First-principles data

1. Ce$_{3}$N$_{5}$Si in #140: r²SCAN Ce 5d projected DOS at the Fermi level (states/eV per Ce atom) 0.054, Ce 4f projected DOS at the Fermi level (states/eV per Ce atom) 1.24, Si 3p projected DOS at the Fermi level (states/eV per Si atom) 0.004, N 2p projected DOS at the Fermi level (states/eV per N atom) 0.007